Calculated properties

## non-crystalline In–Ga–Zn oxide with [In]:[Ga]:[Zn] = 1:3:6, O atom (bonded to 4 Zn; 3.43 Å from the defect) at an O vacancy with one H 2.9 Å away (charge -1; as H on metal; the missing O was bonded to 1 Ga and 3 Zn; the metals nearest to the vacant site are Zn at 1.7 Å, Ga at 1.7 Å, Zn at 1.7 Å, Zn at 2.6 Å and Zn at 2.9 Å)
HSE06 on r2SCAN geometries results
remark: such values missed their lab check; a learned potential made the glass; metals trap two of the electrons, and in HSE06 such forms are almost never as stable as charge +1; the sign means little, as η is near 1
nuclear quadrupole coupling constant C_Q of ¹⁷O: 1.17 MHz

## amorphous In-Zn oxide (In:Zn = 2:1), O atom (bonded to 2 In and 2 Zn at 1.97 to 2.18 Å), defect-free, quenched sample 6
r²SCAN results
remark: such values missed their lab check; a learned potential made the glass
nuclear quadrupole coupling constant C_Q of ¹⁷O: -2.40 MHz
ηQ: 0.71

## amorphous In-Ga oxide (In:Ga = 1:1), O atom (bonded to 2 In and 1 Ga; 2.60 Å from the defect) at an O vacancy holding two H (charge 0; as two H on metals; the missing O was bonded to 3 In and 1 Ga; nearest metals In at 1.9 Å, In at 2.1 Å, Ga at 2.4 Å, In at 2.5 Å and In at 3.9 Å)
r²SCAN results
remark: such values missed their lab check; a learned potential made the glass
nuclear quadrupole coupling constant C_Q of ¹⁷O: 4.78 MHz
ηQ: 0.39

## non-crystalline In–Ga–Zn oxide with [In]:[Ga]:[Zn] = 3:2:1, O atom (bonded to 1 In, 1 Ga and 1 Zn; 3.31 Å from the defect) at an O vacancy (charge 0; the missing O was bonded to 3 In; nearest metals In at 1.7 Å, In at 2.0 Å, In at 2.3 Å, Ga at 3.0 Å and Ga at 3.5 Å)
LAK on r2SCAN geometries results
remark: such values missed their lab check; a learned potential made the glass; the sign means little, as η is near 1
nuclear quadrupole coupling constant C_Q of ¹⁷O: 4.05 MHz

## non-crystalline In-Ga oxide of metal composition In:Ga = 2:1, O atom (bonded to 2 In and 1 Ga; 3.29 Å from the defect) at an O vacancy (charge 0; the missing O was bonded to 3 In; nearest metals In at 1.7 Å, In at 2.0 Å, In at 2.2 Å, In at 3.2 Å and In at 3.3 Å)
r²SCAN results
remark: such values missed their lab check; a learned potential made the glass
nuclear quadrupole coupling constant C_Q of ¹⁷O: 5.33 MHz
ηQ: 0.40

## amorphous In-Zn oxide (In:Zn = 5:1), O atom (bonded to 4 In at 2.11 to 2.36 Å), defect-free, quenched sample 3
r²SCAN results
remark: such values missed their lab check; a learned potential made the glass
nuclear quadrupole coupling constant C_Q of ¹⁷O: 1.94 MHz
ηQ: 0.23

## non-crystalline In–Ga–Zn oxide with [In]:[Ga]:[Zn] = 1:4:1, O atom (bonded to 1 In, 1 Ga and 1 Zn at 1.81 to 2.05 Å), defect-free, quenched sample 7
HSE06 on r2SCAN geometries results
remark: such values missed their lab check; a learned potential made the glass
nuclear quadrupole coupling constant C_Q of ¹⁷O: 5.75 MHz

## non-crystalline Ga-Zn oxide of metal composition Ga:Zn = 5:1, O atom (bonded to 2 Ga and 1 Zn at 1.79 to 2.20 Å), defect-free, quenched sample 3
HSE06 on r2SCAN geometries results
remark: such values missed their lab check; a learned potential made the glass
nuclear quadrupole coupling constant C_Q of ¹⁷O: -5.33 MHz

## non-crystalline Ga-Zn oxide of metal composition Ga:Zn = 2:1, O atom (bonded to 2 Ga and 1 Zn; 3.63 Å from the defect) at interstitial H (charge -1; as H on metal; nearest metals Ga at 1.7 Å, Zn at 1.8 Å, Ga at 2.2 Å, Zn at 3.0 Å and Ga at 3.1 Å)
LAK on r2SCAN geometries results
remark: such values missed their lab check; a learned potential made the glass; usually not the lowest form at this charge; the sign means little, as η is near 1
nuclear quadrupole coupling constant C_Q of ¹⁷O: -4.24 MHz

## non-crystalline In–Ga–Zn oxide with [In]:[Ga]:[Zn] = 1:2:1, O atom (bonded to 1 In, 1 Ga and 2 Zn; to 1 In, 1 Ga and 1 Zn without the defect; 3.97 Å from the defect) at interstitial H (charge -1; as H on metal; nearest metals Ga at 1.6 Å, Zn at 2.2 Å, Zn at 2.6 Å, Ga at 3.1 Å and Ga at 3.2 Å)
r²SCAN results
remark: such values missed their lab check; a learned potential made the glass; usually not the lowest form at this charge; includes a lasting rearrangement of the glass
nuclear quadrupole coupling constant C_Q of ¹⁷O: 4.75 MHz
ηQ: 0.52

## non-crystalline In–Ga–Zn oxide with [In]:[Ga]:[Zn] = 3:1:2, O atom (bonded to 3 In and 1 Zn; 3.24 Å from the defect) at an O vacancy with one H 2.0 Å away (charge -1; as H on metal; the missing O was bonded to 3 In; the metals nearest to the vacant site are In at 1.7 Å, In at 1.7 Å, In at 2.2 Å, Ga at 3.6 Å and Ga at 3.6 Å)
LAK on r2SCAN geometries results
remark: such values missed their lab check; a learned potential made the glass; metals trap two of the electrons, and in HSE06 such forms are almost never as stable as charge +1
nuclear quadrupole coupling constant C_Q of ¹⁷O: 1.62 MHz

## non-crystalline Ga-Zn oxide of metal composition Ga:Zn = 1:2, O atom (bonded to 1 Ga and 3 Zn at 1.86 to 2.06 Å), defect-free, quenched sample 3
r²SCAN results
remark: such values missed their lab check; a learned potential made the glass
nuclear quadrupole coupling constant C_Q of ¹⁷O: -2.72 MHz
ηQ: 0.26

## non-crystalline Ga-Zn oxide of metal composition Ga:Zn = 1:1, O atom (bonded to 2 Ga and 1 Zn; 2.90 Å from the defect) at an O vacancy holding one H (charge +1; as H on metal; the missing O was bonded to 2 Ga and 1 Zn; nearest metals Ga at 1.8 Å, Zn at 2.1 Å, Ga at 2.8 Å, Zn at 2.9 Å and Ga at 3.2 Å)
r²SCAN results
remark: such values missed their lab check; a learned potential made the glass
nuclear quadrupole coupling constant C_Q of ¹⁷O: 5.92 MHz
ηQ: 0.18

## amorphous In-Ga-Zn oxide (In:Ga:Zn = 4:1:1), O atom (bonded to 3 In and 1 Ga; 3.12 Å from the defect) at an O vacancy with one H 2.6 Å away (charge -1; as H on metal; the missing O was bonded to 3 In and 1 Zn; the metals nearest to the vacant site are Ga at 1.7 Å, In at 1.7 Å, In at 2.5 Å, In at 2.9 Å and Zn at 3.2 Å)
LAK on r2SCAN geometries results
remark: such values missed their lab check; a learned potential made the glass; metals trap two of the electrons, and in HSE06 such forms are almost never as stable as charge +1; the sign means little, as η is near 1
nuclear quadrupole coupling constant C_Q of ¹⁷O: -2.42 MHz

## amorphous InGaZnO4, O atom (bonded to 1 In and 2 Ga; 2.86 Å from the defect) at an O vacancy with one H 2.3 Å away (charge -1; as H on metal; the missing O was bonded to 1 In and 2 Ga; the metals nearest to the vacant site are Ga at 1.5 Å, Zn at 1.6 Å, Zn at 2.3 Å, Ga at 2.5 Å and Ga at 3.0 Å)
r²SCAN results
remark: such values missed their lab check; a learned potential made the glass; metals trap two of the electrons, and in HSE06 such forms are almost never as stable as charge +1
nuclear quadrupole coupling constant C_Q of ¹⁷O: 6.08 MHz
ηQ: 0.09

## non-crystalline Ga-Zn oxide of metal composition Ga:Zn = 1:5, O atom (bonded to 3 Zn; 3.91 Å from the defect) at an O vacancy holding one H (charge +1; as H on metal; the missing O was bonded to 1 Ga and 2 Zn; nearest metals Ga at 1.8 Å, Zn at 1.9 Å, Zn at 2.4 Å, Zn at 3.3 Å and Zn at 3.6 Å)
HSE06 on r2SCAN geometries results
remark: such values missed their lab check; a learned potential made the glass
nuclear quadrupole coupling constant C_Q of ¹⁷O: 4.82 MHz